H interstitial near the SiO2–Si(111) interface, 0.1 Å into the amorphous SiO2 from interface 1, bonded to 2 Si at charge +1, bonded to 1 Si at charge -1 / TASK (remark: one site in one model; a metastable level in HSE06; the same calculation in HSE06 missed its lab check) / energy of the +1/0 charge transition level above the valence-band maximum of silicon: 0.44 eV